When monoclinic Nb$_{2}$TaTiC$_{4}$ (space group P2/m, no. 10) is calculated with r²SCAN, the mean Bader charge (Ti) is 1.78 e, the mean Bader charge (Ta) is 2.05 e, the mean Bader charge (Nb) is 1.85 e and the mean Bader charge (C) is -1.88 e.

We ran r²SCAN on rhombohedral Zr$_{4}$AcLa$_{3}$O$_{14}$ (space group R-3m, no. 166) and found that its mean Bader charge (La) is 2.17 e, its mean Bader charge (Ac) is 2.28 e, its mean Bader charge (Zr) is 2.68 e and its mean Bader charge (O) is -1.40 e.

When monoclinic CeKSiS$_{4}$ (space group P2$_{1}$, no. 4) is calculated with r²SCAN+rVV10, the mean Bader charge (K) is 0.85 e, the mean Bader charge (Ce) is 1.92 e, the mean Bader charge (Si) is 2.70 e and the mean Bader charge (S) is -1.37 e.

When monoclinic Bi$_{2}$Sr$_{6}$SbI$_{3}$ (space group C2/m, no. 12) is calculated with r²SCAN+rVV10, the mean Bader charge (Sr) is 1.43 e, the mean Bader charge (Bi) is -1.97 e, the mean Bader charge (Sb) is -2.01 e and the mean Bader charge (I) is -0.89 e.

When tetragonal BiGa$_{2}$Hf$_{5}$ (space group I4/mcm, no. 140) is calculated with r²SCAN, the mean Bader charge (Hf) is 0.95 e, the mean Bader charge (Ga) is -1.56 e and the mean Bader charge (Bi) is -1.66 e.

When monoclinic Ti$_{2}$Cr$_{2}$La$_{2}$CaO$_{12}$ (space group C2, no. 5) is calculated with r²SCAN+U, the mean Bader charge (Ca) is 1.61 e, the mean Bader charge (La) is 2.18 e, the mean Bader charge (Cr) is 2.10 e, the mean Bader charge (Ti) is 2.37 e and the mean Bader charge (O) is -1.24 e.

When agricolaite (K$_{4}$UO$_{11}$C$_{3}$) is calculated with r²SCAN, the mean Bader charge (K) is 0.89 e, the mean Bader charge (U) is 3.00 e, the mean Bader charge (C) is 2.34 e and the mean Bader charge (O) is -1.23 e.

When orthorhombic Fe$_{5}$CrTi$_{6}$ (space group Immm, no. 71) is calculated with r²SCAN, the mean Bader charge (Ti) is 1.18 e, the mean Bader charge (Cr) is -0.55 e and the mean Bader charge (Fe) is -1.31 e.

When tetragonal AuPtNb$_{2}$ (space group I4/mmm, no. 139) is calculated with r²SCAN, the mean Bader charge (Nb) is 1.05 e, the mean Bader charge (Pt) is -1.13 e and the mean Bader charge (Au) is -0.97 e.

We ran r²SCAN on orthorhombic BiSrO$_{2}$Cl (space group Cmcm, no. 63) and found that its mean Bader charge (Sr) is 1.64 e, its mean Bader charge (Bi) is 1.81 e, its mean Bader charge (O) is -1.30 e and its mean Bader charge (Cl) is -0.84 e.

We ran r²SCAN on orthorhombic PdRh$_{2}$Mg$_{3}$ (space group Cmmm, no. 65) and found that its mean Bader charge (Mg) is 1.58 e, its mean Bader charge (Rh) is -1.67 e and its mean Bader charge (Pd) is -1.42 e.

When hexagonal Co$_{3}$Hf$_{2}$Si (space group P6$_{3}$/mmc, no. 194) is calculated with r²SCAN, the mean Bader charge (Hf) is 1.48 e, the mean Bader charge (Co) is -0.85 e and the mean Bader charge (Si) is -0.41 e.